We ran GGA-PBEsol on a (100)-oriented monoclinic Pd5Ni7 surface in C2/m (film 5.8 angstroms in thickness) and found that its surface energy γ is 1.98 J/m2.
When the (0001) surface of AmCl3 in P63/m (8.2 Å film) is calculated with PBEsol+U (remark: doubtful: it includes the strain energy of another functional's geometry), the surface energy γ is 0.21 J/m2.
We ran GGA-PBEsol on a (001)-oriented monoclinic Pb2PdCl6 surface in P2_1/c (film 12.1 angstroms in thickness) and found that its surface energy γ is 0.16 J/m2.
We ran HSE12s on a (11-20)-oriented hexagonal KCuTe surface in P6_3/mmc (film 11.0 angstroms in thickness) (remark: doubtful: it includes the strain energy of another functional's geometry) and found that its surface energy γ is 0.34 J/m2.
When the (110) surface of AgCu2Al in P4mm (10.9 Å film) is calculated with GAM (remark: doubtful: it includes the strain energy of another functional's geometry), the surface energy γ is 1.25 J/m2.
When a (010)-oriented orthorhombic V5Cu surface in Cmmm (film 18.0 angstroms in thickness) is calculated with r2SCAN+rVV10, the surface energy γ is 3.41 J/m2.
When a (110)-oriented tetragonal Y3Te2Se surface in I4/mmm (film 8.9 angstroms in thickness) is calculated with GAM (remark: doubtful: it includes the strain energy of another functional's geometry), the surface energy γ is 0.21 J/m2.
When a (010)-oriented orthorhombic V3Cu surface in Cmmm (film 9.7 angstroms in thickness) is calculated with HISS (remark: doubtful: it includes the strain energy of another functional's geometry), the surface energy γ is 2.51 J/m2.